Within DFT-HSE06, the ZnCd₃STe₃(11-20) surface (R3m) (6.6 Å slab) is found to have an ionization energy of 5.9 eV.
the hexagonal BaBr₂(10-10) surface (21.9 Å slab) was studied in DFT-PBEsol, where its ionization energy equals 6.5 eV.
the KBr₃(001) surface (P-1) (21.0 Å slab) was studied in DFT-PBEsol, where its ionization energy equals 6.1 eV.
Within DFT-PBEsol, the In₄PAs₃(010) surface (Cm) (10.7 Å slab) is found to have an ionization energy of 4.9 eV.
Within MS0, the GaInSb₂(010) surface (Pmc2₁) (7.7 Å slab) is found to have an ionization energy of 4.6 eV.
Within DFT-r2SCAN, the (010) surface of Ba3IrO6 (C2/m) (6.0 Å film) (remark: not the ground state) is found to have an ionization energy of 3.5 eV.
Within DFT-r2SCAN, the (101) surface of Tl2PtCl4Br2 (I4/mmm) (11.4 Å film) is found to have an ionization energy of 6.9 eV.
Within DFT-HSE06, the ScLiSi₂O₆ clinopyroxene(001) surface (C2/c) (10.1 Å slab) is found to have an ionization energy of 6.9 eV.
Within DFT-r2SCAN, a neutral missing oxygen atom (V_O) (next to 1 Ni and 2 Pt) in a sheet of NiPt₃O₈ (36-atom supercell) is found to have an ionization energy of 7.4 eV.
the Sn₄CdSe₅(100) surface (I4/m) (9.3 Å slab) was studied in DFT-PBEsol, where its ionization energy equals 4.3 eV.
the Sn₂CaK₂S₄(010) surface (C2/m) (8.1 Å slab) was studied in DFT-HSE06, where its ionization energy equals 4.8 eV.
the AgBaP(11-20) surface (P6₃/mmc) (8.9 Å slab) was studied in DFT-PBEsol, where its ionization energy equals 3.3 eV.
the Li₃K₂Br₅(010) surface (C2/m) (4.2 Å slab) was studied in DFT-r2SCAN, where its ionization energy equals 6.9 eV.
the AlInSe₂(11-20) surface (R3m) (5.6 Å slab) was studied in DFT-PBEsol, where its ionization energy equals 5.0 eV.
the Ge₄SeTe₃(110) surface (P2/c) (10.4 Å slab) was studied in BEEF-vdW (remark: doubtful: the cells may differ in a second way, such as a distortion that only some of them made, so their differences needn't come from the stated change), where its ionization energy equals 4.7 eV.
Within HSEsol, the (110) surface of PbBiO2Cl (Cmcm) (10.2 Å film) is found to have an ionization energy of 6.0 eV.
The (11-20) surface of MgHfAs2 (R3m) (5.7 Å film) was studied in DFT-r2SCAN, where its ionization energy equals 4.6 eV.
the Nb₂Na₂Se₃S(11-20) surface (P3m1) (7.0 Å slab) was studied in DFT-PBEsol, where its ionization energy equals 3.5 eV.
The (010) surface of SrLaAuSTe2 (Cmcm) (7.2 Å film) was studied in DFT-r2SCAN, where its ionization energy equals 4.2 eV.
the BiIn₂IrO₈(010) surface (Cmmm) (6.9 Å slab) was studied in r2SCAN+rVV10 (remark: not the ground state), where its ionization energy equals 6.7 eV.
Within r2SCAN+D3(BJ)-ATM, the SrBaLi₂Sb₂(11-20) surface (P-3m1) (4.8 Å slab) is found to have an ionization energy of 3.2 eV.
Within rVV10, an isolated sheet of Y₂CBr₂ (R-3m) (1 layer thick) is found to have an ionization energy of 5.8 eV.
the α-IrLi₂O₃(010) surface (C2/m) (8.4 Å slab) was studied in DFT-PBEsol, where its ionization energy equals 5.2 eV.
Within DFT-PBEsol, the PtCs₄O₄(100) surface (I4/m) (8.5 Å slab) is found to have an ionization energy of 2.0 eV.
the ZnCu₂Cl₄(101) surface (I-42m) (14.2 Å slab) was studied in SOGGA, where its ionization energy equals 5.4 eV.
Within HSE06+D3(BJ), an isolated sheet of Ga₃SeS₂ (Cm) (2L) (remark: doubtful) is found to have an ionization energy of 6.1 eV.
The (11-20) surface of RbCdIrCl6 (P312) (9.8 Å film) was studied in DFT-PBEsol, where its ionization energy equals 6.1 eV.
Within rVV10, a sheet of LaFI2 (P63/mmc) (2 layers) is found to have an ionization energy of 6.5 eV.
Within DFT-r2SCAN, the Zn₅SeTe₄(010) surface (Cm) (6.4 Å slab) is found to have an ionization energy of 5.5 eV.
the CrBr₂(001) surface (P4₂/mnm) (3.7 Å slab) was studied in DFT-HSE06, where its ionization energy equals 6.7 eV.
Within optB88-vdW, the PbLi₂Na₂Sb₂(10-11) surface (R-3m) (8.4 Å slab) is found to have an ionization energy of 4.1 eV.
Within HISS, the GaIn₂P₂Sb(100) surface (I-4m2) (10.5 Å slab) is found to have an ionization energy of 5.1 eV.